DFT results

Task: estimate the r²SCAN result for monoclinic RbBiClF3 (#12).
Answer: formation energy per atom -2.46 eV atom⁻¹